Calculated properties

RhCo2Ni3Al6 in Amm2, neutral Co_Al defect (next to 6 Al, 4 Co, 2 Ni and 2 Rh), 24-atom cell, from the pure elements / PET-OMat-S (machine-learned potential) / formation energy 1.68 eV
IrPt2Zn in Cmmm, neutral Zn_Pt defect, 32-atom cell, from the pure elements / OFR2 (remark: doubtful: it includes the strain energy of another functional's geometry) / formation energy 0.04 eV
BaPbOsO6 in P312, neutral Ba_i defect, 27-atom cell, from the pure elements / DFT-r2SCAN (remark: doubtful) / formation energy -4.49 eV
LaYCo2 in Amm2, neutral Co interstitial, 28-atom cell, from the pure elements / DFT-r2SCAN (remark: doubtful) / formation energy -0.74 eV